First-principles data

An O atom (bonded to 1 In, 1 Ga and 1 Zn; 3.14 Å from the defect) at an O vacancy (charge 0; the missing O was bonded to 3 In; nearest metals In at 1.9 Å, In at 2.0 Å, In at 2.1 Å, Zn at 2.9 Å and Ga at 3.4 Å) in amorphous InGaZnO4 (cooled at 3 K/ps) was studied in r²SCAN (remark: such values missed their lab check; a learned potential made the glass), where its electric quadrupole coupling constant C_Q of the O-17 nucleus equals 4.00 MHz and its asymmetry ηQ of the quadrupole coupling tensor equals 0.43.